First-principles data

Formula & Space group & Case & Functional & Result \\
\hline
monoclinic TaNiSi & C2/m, No. 12 & - & DFT (PBEsol) & DOS near E_F (about ±0.2 eV) 0.458 states/eV per atom; modulus of rigidity (Hill average) 97.93 GPa; Young's modulus E in the Hill approximation 257.8 GPa; directionally averaged bare plasma frequency 3.706 eV; direction-averaged ρλ 14.85 10⁻¹⁶ Ω m²; Poisson's ratio (Voigt–Reuss–Hill average) 0.316 \\
tetragonal SrFeCoSi2 & I-4m2, No. 119 & biaxial ε_∥ = +2.25%, (001) plane & WC & calculated band-gap energy 0.00 eV \\
orthorhombic V2B3 & Cmcm, No. 63 & +1% [100] uniaxial strain & PET-OMat-S (machine-learned potential) & energy difference ΔE with respect to the unstrained lattice 1.170 meV per atom; applied uniaxial stress (σ > 0 for tension) 4.395 GPa \\
tetragonal Nb3VPt6Zn2 & I4mm, No. 107 & - & DFT (r2SCAN) & V/N 15.2 Å3/atom \\